Simulation summary

The (0001) surface of FeRu (P63/mmc) was studied in r²SCAN, where its surface energy γ equals 2.45 J/m^2. Within r²SCAN, the (010) surface of MnTe2 (Pnnm) is found to have a surface energy γ of 0.33 J/m^2. a Mn3Ir4Ge(0001) slab (R-3m) was studied in r²SCAN, where its surface energy γ equals 1.88 J/m^2. Within r²SCAN, a TiNbFe4Sn2(101) slab (P4/mmm) is found to have a surface energy γ of 1.98 J/m^2. a Ti4CrFeC4H2(110) slab (P4mm) was studied in PBEsol, where its surface energy γ equals 1.97 J/m^2. Within r2SCAN+U, a La2CuNiO5(120) slab (P2/c) is found to have a surface energy γ of 0.94 J/m^2. Within r²SCAN, a Ta2MnB4(110) slab (Immm) is found to have a surface energy γ of 2.72 J/m^2. Within r²SCAN, an Y2ScBi2Te(10-11) slab (P6_3/mmc) is found to have a surface energy γ of 0.76 J/m^2. Within r²SCAN, the (01-12) surface of alpha-Al2O3 (R-3c) is found to have a surface energy γ of 1.94 J/m^2. In experiments on Al2O3 (R-3c), the mean surface energy is 1 J/m² (from equilibrium with liquid nickel, sessile drop). an Ag3Sn2Ge3P6(321) slab (I-43m) was studied in r²SCAN (remark: may be polar), where its surface energy γ equals 0.84 J/m^2. Within r2SCAN+U+rVV10, a Cs4MnCl6(301) slab (P4/mnc) (remark: perhaps lowered by a distortion) is found to have a surface energy γ of 0.23 J/m^2. a Ta2NbMn3(10-12) slab (P-3m1) (no spin) was studied in r²SCAN, where its surface energy γ equals 3.19 J/m^2. Within r²SCAN, a NaCuMnSe2(11-20) slab (P3m1) is found to have a surface energy γ of 0.49 J/m^2. Within r2SCAN+rVV10, a Cs10CrO5(N3)5F(-121) slab (P1) (no spin) (remark: perhaps lowered by a distortion) is found to have a surface energy γ of 0.25 J/m^2. Within r²SCAN, a V3Cr2GaSn2(211) slab (I4/m) is found to have a surface energy γ of 1.41 J/m^2. Within r²SCAN, a MnFeCo2(110) slab (Fm-3m) is found to have a surface energy γ of 2.58 J/m^2. Within r²SCAN, the (0001) surface of Mn3FeTe6 (P-31c) is found to have a surface energy γ of 0.33 J/m^2. The (201) surface of La3Mg4Sb5O21 (P1) was studied in r2SCAN+U (remark: may be polar), where its surface energy γ equals 1.41 J/m^2. a ScZrFe3Ge(10-12) slab (P6_3mc) was studied in r²SCAN, where its surface energy γ equals 2.03 J/m^2. a CsRb2TlAt4(02-21) slab (R-3m) was studied in r2SCAN+rVV10, where its surface energy γ equals 0.23 J/m^2. Within r2SCAN+U, a manganese metasilicate(10-11) slab (R-3) is found to have a surface energy γ of 0.87 J/m^2. Within r²SCAN, an ordered Ba0.5Sr0.5ZrO3(110) slab (Cmmm) is found to have a surface energy γ of 1.29 J/m^2. The (11-21) surface of Co2TiIn (P63/mmc) was studied in r²SCAN, where its surface energy γ equals 1.90 J/m^2. Within r²SCAN, a V5O12(101) slab (I-4) (another cut) is found to have a surface energy γ of 0.44 J/m^2. The (112) face of allabogdanite (diiron phosphide) was studied in r²SCAN, where its surface energy γ equals 1.54 J/m^2. Within r²SCAN, a Fe3GeH(211) slab (Pm-3m) is found to have a surface energy γ of 1.46 J/m^2. Within r²SCAN, a LaMoN3(110) slab (Pna2_1) is found to have a surface energy γ of 1.35 J/m^2. Within r2SCAN+U, a quadruple perovskite NdCu3Fe4O12(110) slab (remark: may be polar) is found to have a surface energy γ of 1.36 J/m^2. Within r²SCAN, a chalcopyrite BeCN2(110) slab is found to have a surface energy γ of 1.82 J/m^2. a Pd2CuHg(102) slab (P4/mmm) was studied in r²SCAN, where its surface energy γ equals 1.23 J/m^2. Within r²SCAN, a V4MnFe3(113) slab (P4/mmm) is found to have a surface energy γ of 2.82 J/m^2. Within r²SCAN, a Sr2TiVN4(110) slab (P4mm) is found to have a surface energy γ of 1.15 J/m^2.